Computed values

C15 TaV2 (+3% biaxial strain in the (001) plane) was studied in DFT-PBEsol, where its phonon-limited resistivity at 300 K equals 82 μΩ cm.

Within DFT-PBEsol, AgAlCu (P3m1) (on the lattice of PtCuAl) is found to have a phonon-limited resistivity at 300 K of 6 μΩ cm.

fluorite-type cobalt disilicide (Fm-3m) (-3% uniaxial strain along [001], other dimensions held) was studied in DFT-r2SCAN, where its phonon-limited resistivity at 300 K equals 8 μΩ cm. Experimentally, unstrained CoSi2 (fluorite, Fm-3m) has a resistivity of 15 μΩ cm (298 K, approximate).

Within DFT-r2SCAN, fcc iridium (at 5 GPa) is found to have a phonon-limited resistivity at 300 K of 4 μΩ cm. As measured, Ir (fcc, Fm-3m) at ambient pressure has a resistivity of 4.7 μΩ cm.

D022 NbPd3 was studied in DFT-PBEsol, where its phonon-limited resistivity at 300 K equals 13 μΩ cm.

MgSc (Pm-3m) (on the lattice of MgLa) was studied in DFT-PBEsol, where its phonon-limited resistivity at 300 K equals 53 μΩ cm.

InNTi2 MAX phase was studied in DFT-r2SCAN, where its phonon-limited resistivity at 300 K equals 34 μΩ cm.

VB (vanadium monoboride) (Cmcm) (on the lattice of MoB) was studied in DFT-PBEsol, where its phonon-limited resistivity at 300 K equals 16 μΩ cm. As measured, unstrained VB (Cmcm) has a resistivity of 35 μΩ cm (approximate).